{"compound": "LaAu(CO3)2", "space_group": "C2/c", "method": "DFT-r2SCAN", "n(La 5d) per atom summed over filled states": 1.0, "La 5d-band center vs. VBM (occupied states) [eV]": -4.45, "n(La 4f) per atom summed over filled states": 0.2, "La 4f-band center vs. VBM (occupied states) [eV]": -2.97, "n(Au 5d) per atom summed over filled states": 9.5, "Au 5d-band center vs. VBM (occupied states) [eV]": -1.16}
{"compound": "monoclinic Nb2TaTe6", "space_group": "C2/m", "method": "r²SCAN+rVV10", "n(Te 5p) per atom summed over filled states": 4.2, "DOS-weighted average of E − E_F over occupied Te 5p states [eV]": -3.12}